Calculated properties

1. SrMg5 (#191): AM05 cell volume per atom 27.5 Å3/atom
2. Ti2Al (#140): PBEsol+DMFT maximum long-time d-shell magnetic moment in the paramagnetic phase 0.222 μ_B, maximum instantaneous local moment of a d shell 1.675 μ_B, m*/m_band 1.215
3. Cu2Ga2SeS3 (C2): LDA cell volume per atom 18.8 Å3/atom
4. HfIrGa5 (#123): HSE06 lowest optical phonon frequency at Γ (imaginary shown as negative) 76.06 cm⁻¹
5. BaMgAuGa2 (#44): r2SCAN electron-phonon interaction constant lambda 0.472, electron MFP at room temperature 6.290 nm
6. W2SiP (#99): PET-OMAD-S (machine-learned potential) formation energy -0.34 eV/atom
7. Ti2MoRu (Fm-3m): r2SCAN near-Fermi-level density of states (DOS, window half-width ≈ 0.2 eV) 0.937 states/eV per atom, mean Fermi speed 4.867 10⁵ m/s
8. Fr2Tl2I3Br (#6): PET-MAD-S 1.6 (machine-learned potential) formation energy -1.37 eV/atom
9. ordered InP0.25As0.75 (#156): PET-OMat-S (machine-learned potential) formation energy -0.23 eV/atom
10. AlInGa4PAs5 (#25): r2SCAN formation energy -0.47 eV/atom
11. AgMn2GaSe4 (I-42m): r2SCAN (remark: not the ground state) electron effective mass m* 0.10 m0
12. HfSn2Se6 (#148): vdW-DF-cx calculated energy gap 0.00 eV
13. ScTi5 (P-62m): LAK near-Fermi-level density of states (DOS, window half-width ≈ 0.2 eV) 0.828 states/eV per atom
14. BaSrCa2Ge2 (#31), same cell size and shape as BaSrCa2Sn2: HSE06 calculated minimum direct band gap 0.789 eV
15. NaAgAl2S4 (I-4), +2% biaxial strain in the (001) plane, other dimensions held: CHGNet 0.3.0 (machine-learned potential) E_strain 5.916 meV atom⁻¹, average of the two in-plane principal stresses (tension taken as positive) 1.930 GPa
16. Lu3CuO6 (#2), +3% strain along [100], no Poisson relaxation: r2SCAN (remark: without LO-TO splitting) highest optical phonon frequency at Γ 631 cm⁻¹
17. Sn2Si7C (#160), under biaxial strain of +0.75% in the (0001) plane: HSE06 near-Fermi-level density of states (DOS, window half-width ≈ 0.2 eV) 0.037 states/eV per atom, E_strain 1.455 meV atom⁻¹, average of the two in-plane principal stresses (tension taken as positive) 1.524 GPa
18. MnRuZn4 (#123): HSE06 (remark: doubtful: the cell isn't fully relaxed) net magnetic moment μ 0.81 μB/atom
19. Ge3C (#156): PBEsol cell volume per atom 17.0 Å3/atom
20. Rb2SnMg2Te4 (#12): r2SCAN average Rb-site bond length (8 nearest neighbors) 3.861 Å
21. Pd6Cu2AuZn3 (#65): MACE-MPA-0 (machine-learned potential) formation energy -0.36 eV/atom
22. Gd2BiO2 (#139): LDA near-Fermi-level density of states (DOS, window half-width ≈ 0.2 eV) 0.147 states/eV per atom, DOS spin polarization near EF -14.49 %, highest spin moment of any atom 6.856 μ_B
23. Ti2Ag (#139), +2% strain along [100], no Poisson relaxation: PBEsol lowest optical phonon frequency at Γ (imaginary shown as negative) 127.9 cm⁻¹
24. MoRh (#123): r2SCAN lattice constant a 2.727 Å, c lattice constant 3.894 Å, mass density 11.40 g/cm3, average nearest-neighbor distance ⟨dNN⟩ 2.727 Å, average nearest-neighbor distance around Rh (CN = 12) 2.736 Å